First-principles data

ε-InSe, Cd substitutional on In (site 2 of 2), 1 of 16 replaced; r2SCAN+rVV10 (remark: doubtful: the moment doesn't fit the electron count, so bands are partly filled on this k-mesh); net μ_spin per cell 0.556 μ_B; max. atomic spin moment ms 0.038 μ_B
orthorhombic SrCu2O3 (strontium copper oxide) (Cmmm, no. 65), Co substitutional on Cu, 8.33% Co-doped; sX-LDA; net μ_spin per cell 14 μ_B; max. atomic spin moment ms 2.801 μ_B
ilmenite NiTiO3, Mn substitutional on Ti, 25% Mn-doped; DFT (PBEsol) (remark: not the ground state); net μ_spin per cell 11 μ_B; max. atomic spin moment ms 2.604 μ_B
ZnIn2VO6 (P1), Se substituting for O (site 3 of 6), 1 in 18; r2SCAN+D3(BJ)-ATM; net μ_spin per cell 3 μ_B; max. atomic spin moment ms 0.809 μ_B